Mg₂B₃C₃ (space group P6₃/mcm), compare: mixture; BEEF-vdW; formation energy in BEEF-vdW: -0.064 eV per atom; spread of the formation energy over BEEF-vdW's ensemble: 0.125 eV per atom; spread of the energy above the mixture of its competing phases: 30 meV per atom; share of the ensemble in which it lies below the mixture of its competing phases: 0.00 %
Rb₈Mo₃O₁₂(AsO₄) (space group P1̄); r2SCAN+U (remark: the magnetic order is undecided); net moment: 0.04 μB/atom
Ca₃In₂P₄ (space group Pnnm), Na dopant on a Ca site; a hydrogen-like model (on r2SCAN's band mass) (remark: a hydrogen-like estimate); defect's acceptor level, above the valence-band top: 0.01 eV; defect's deepest level, from the nearer band edge: 0.01 eV
BaW₃₀Al₄Ge₂B₃₂ (space group Cmmm); DFT (r2SCAN); net moment: 0.00 μB/atom